DFT results

tetragonal Fe2Ni2PdPt (#123), (1 1 0)-oriented surface, 5.6-Å-thick slab by HISS → calculated band gap Eg 0.0 eV
monoclinic Br5HfITi (#8) by HSE06+D3(BJ) → calculated band gap Eg 1.1 eV